DFT results

crystal; functional; remark; result
In (101) on top of BaO (100); r2SCAN+rVV10 with HSE06 band edges; this method failed a lab check: a barrier's change between two metals on one substrate; "electron barrier 0.610 eV; hole barrier 2.62 eV"
Co (0001)/ScPO4 (100) (zircon structure) interface; r2SCAN+rVV10; this method failed a lab check: a work of adhesion's change between two substrates; "work of separation 0.770 J/m²; work of adhesion (at most twice the metal's surface energy) 0.774 J/m²; contact angle 134 degrees"
Sb (0001) on Cu (111); r2SCAN+rVV10; -; "work of separation 1.43 J/m²; shortest distance across 2.66 Å; contact potential -0.572 eV"
Sr2TiO4 (001) covered by Na2O (111); r2SCAN+rVV10 with HSE06 band edges; -; "valence offset (film less substrate) 0.431 eV; conduction offset (film less substrate) 0.488 eV"